Computed values

rhombohedral SnSi6C7 (space group R3m, #160)
functional: HSE
calculated direct gap Eg,dir: 3.406 eV